First-principles data

## CsNbCl6 (caesium hexachloroniobate(V)) (R-3), at 4 GPa
DFT (r2SCAN) results
lowest optical phonon at the zone centre (negative if imaginary): 71.78 cm⁻¹

## α-zirconium monosilicide
DFT (PBEsol) results
electron-phonon coupling constant λ: 0.147
electrons' mean free path at 300 K: 16.39 nm

## YPdAl5 (P4/mmm)
MACE-MPA-0 (machine-learned potential) results
remark: without LO-TO splitting
top optical phonon: 327 cm⁻¹

## Zn4S3Se (P-4m2)
DFT (PBEsol) results
static permittivity: 9.4

## CaPt5 (P6/mmm), on the lattice of CePt5
r2SCAN-L results
density of states within about 0.2 eV of the Fermi level: 0.643 states/eV per atom

## ordered MgS0.5Te0.5 (R3m)
DFT-LDA results
calculated smallest direct gap: 1.365 eV

## SrYNO (P4/mmm)
AM05 results
calculated band gap: 0.57 eV

## Ba3FeBi2O9 (P-3m1), shear strain of +6.75% between the [11-20] and [1-100] directions
AM05 results
density of states within about 0.4 eV of the Fermi level: 0.148 states/eV per atom
spin polarisation near the Fermi level: -2.22 %
largest spin moment on one atom: 3.496 μB

## YScO3 (yttrium orthoscandate) (Imma), at 5 GPa
DFT-LDA results
volume: 11.6 Å³ per atom

## D03 Fe3Ge
hybrid DFT (HSE06) results
calculated band gap: 0.00 eV

## LiTiRhPb (F-43m), -0.5% uniaxial deformation along [001]
hybrid DFT (HSE06) results
calculated band gap: 1.44 eV

## Pb2CdSe2Te (P-3m1)
DFT (PBEsol) results
energy of formation: -0.44 eV per atom